First-principles data

N12 gives a neutral vacancy on the Ge sublattice (4-fold site) in Ba₂Pd₄AuGe₃ (P-4m2, tetragonal) (30 atoms/cell) a density of states within about 0.4 eV of the Fermi level of 0.483 states/eV per atom.
PBEsol predicts that O substituting for F (2-fold site) in PdAgF₄ (C2/c, monoclinic) (1 of 16 replaced) has a density of states within about 0.4 eV of the Fermi level of 0.420 states/eV per atom.
PBEsol gives LaMn₂BSi₂ (P4/mmm, tetragonal) a density of states within about 0.4 eV of the Fermi level of 0.619 states/eV per atom, a spin polarisation near the Fermi level of -15.70 % and a largest spin moment on one atom of 0.512 μB.
r2SCAN+SOC predicts that Ca3Mg7Ag4 (C2/m) has a density of states within about 0.4 eV of the Fermi level of 0.498 states/eV per atom.
r2SCAN predicts that HfTaNb (P3m1, trigonal) has a density of states within about 0.4 eV of the Fermi level of 1.204 states/eV per atom.
HSEsol gives As substituting for Cu in NiAs-type SnCu (doped with 25% arsenic) a density of states within about 0.4 eV of the Fermi level of 0.341 states/eV per atom.
r2SCAN gives As substituting for Sn in Ag₂Sn (C2/m, monoclinic) (1 of 12 replaced) a density of states within about 0.4 eV of the Fermi level of 0.308 states/eV per atom.
LDA predicts that V₃Ag₂ (I4/mmm, tetragonal) has a density of states within about 0.4 eV of the Fermi level of 0.843 states/eV per atom.
HSE06 predicts that BaTa₄O₆ (P4/mmm, tetragonal) has a density of states within about 0.4 eV of the Fermi level of 0.141 states/eV per atom.
LDA predicts that Pd substituting for Ir (11-fold site) in Sc₂Hf₂Ir₃ (R-3m, rhombohedral) (1 of 21 replaced) has a density of states within about 0.4 eV of the Fermi level of 0.429 states/eV per atom.
HSEsol gives HfPt₂Ni (P4/mmm, tetragonal) a density of states within about 0.4 eV of the Fermi level of 0.171 states/eV per atom.
LDA predicts that Bi substituting for Mn in G-phase MnAl₁₂ (1 of 4 replaced) has a density of states within about 0.4 eV of the Fermi level of 0.384 states/eV per atom.